Calculated properties

Formula & Space group & System & Functional & Lowest zone-center optical phonon frequency (negative if imaginary) [1/cm] \\
\hline
hexagonal Hf2ScN & P6_3/mmc & uniaxial strain ∥ [11-20]: -2.4% & PET-OMAD-S (machine-learned potential) & 34.67 \\
YScN2 & C2/m & - & SevenNet-0 (machine-learned potential) & 127.8 \\